## Sc3S (space group Cmcm), -3% uniaxial strain along [010]
r²SCAN-L results
theoretical band gap E$_g$: 0.0 eV

## Mo$_3$V (space group No. 225), 2.5 GPa
hybrid DFT (HSE06) results
theoretical band gap E$_g$: 0.0 eV

## PbCd2ZnSe4 (space group P1), Cm order with 54% unlike pairs
hybrid DFT (HSE06) results
theoretical band gap E$_g$: 1.7 eV

## Sn$_2$NiSrGe (space group No. 107)
optB88-vdW results
theoretical band gap E$_g$: 0.0 eV

## Al$_4$Ga$_3$As$_4$Sb$_3$ (space group No. 160)
DFT-PBEsol results
theoretical band gap E$_g$: 0.4 eV

## ordered PtSe$_{0.125}$S$_{0.875}$ (space group No. 1), -1.6% [010] uniaxial strain
DFT-PBEsol results
remark: doubtful: the gap is so narrow that the bands may be crossed or inverted
theoretical band gap E$_g$: 0.1 eV

## Cu4In2Al2S6TeSe (space group P1), at 0.5 GPa
hybrid DFT (HSE06) results
theoretical band gap E$_g$: 1.9 eV

## Al$_2$Fe$_3$Ti (space group No. 123), -2.4% (001) biaxial strain
PBEsol+DMFT results
theoretical band gap E$_g$: 0.0 eV

## FeCo4In5 (space group P4/mmm)
TM results
theoretical band gap E$_g$: 0.0 eV

## HgRb$_2$Se$_2$ (space group No. 12), at the lattice parameters of Cs$_2$HgSe$_2$
DFT (r2SCAN) results
theoretical band gap E$_g$: 1.9 eV

## Li7Cu (space group Cmmm), +1.5% shear strain between [010] and [100]
hybrid DFT (HSE06) results
remark: doubtful: it relaxed to a cell whose proportions differ from the given one's by over 8%
theoretical band gap E$_g$: 0.0 eV

## NiCoFe$_2$B$_4$ (space group No. 38), +0.5% (010) biaxial strain
DFT-PBEsol results
theoretical band gap E$_g$: 0.0 eV

## MoTiHf$_4$ (space group No. 38), 8 GPa
DFT-PBEsol results
theoretical band gap E$_g$: 0.0 eV

## C$_{28}$H$_{22}$O$_2$S$_4$ (space group No. 14), 0.5 GPa
HLE17 results
theoretical band gap E$_g$: 1.3 eV

## Zn2SnGeAsSb3 (space group P1), at 1.5 GPa
DFT (r2SCAN) results
theoretical band gap E$_g$: 0.2 eV

## Cs2Rb2Mg4Sb3As (space group I4mm), on the lattice of Cs2K2Mg4Sb3As
HISS results
theoretical band gap E$_g$: 1.9 eV